Compound; Space group; System; Method; Outer atoms move out from slab middle (Ba) [Å]
Ba2PdAs2 (100); C2/m; terminated by Ba over As; r2SCAN+rVV10; -0.18